DFT results

At the r²SCAN+rVV10 level, the (112) surface of BaNiPb3 (space group I4mm) (no spin) shows a specific surface energy of 0.71 J m-2.

At the DFT-r2SCAN level, Al3MgU (space group Cmmm, #65) shows a volume per atom of 20.2 Å³ per atom.